Computed values

PBEsol gives Sc2AsO (R-3m) an elastic tensor component C$_{33}$ of 212.8 GPa, an elastic tensor component C$_{44}$ of 96.32 GPa and a polycrystalline Poisson's ratio ν (Hill average) of 0.271.